Simulation summary

crystal & case & theory & remark & shortest bond from adsorbate C to surface Co [angstrom] & largest Hf-C bond length change, adsorbed minus free molecule [angstrom] & largest Hf-O bond length change, adsorbed minus free molecule [angstrom] & largest C-H bond length change, adsorbed minus free molecule [angstrom] \\
\hline
Hf(MeCp)2Me(OMe) adsorbed on bare Co(0001) & coverage 0.68 per nm², intact & r2SCAN+rVV10 & at best metastable, as a reacted form is lower in r2SCAN+rVV10 & 2.23 & 0.202 & -0.023 & 0.021 \\